compound  symmetry  functional  mixing energy relative to GaAlN₂ and InAlN₂ in the P3m1 structure [meV atom⁻¹]
InGa₂Al₃N₆  P31m  SevenNet-l3i5+D3(BJ) (machine-learned potential)  -5.635